Simulation summary

Calculations on a C atom (in C12H33N4Zr; bonded to 2 H, N and C; C-N 1.48 Å, C-C 1.51 Å) of reacted Zr(NEtMe)4 (turned into C12H33N4Zr (with H from the slab, on O)) on OH-terminated α-quartz SiO2(0001) with 9.7 OH nm⁻² as geminal silanols (adsorbate coverage of 0.70 per nm²) with r²SCAN+rVV10 (remark: other products may be lower) yield a smallest bonded C–H distance of 1.09 Å, a longest C-H bond distance of 1.10 Å and a z − z(top heavy atom of the adsorbate-free surface) of 3.3 Å.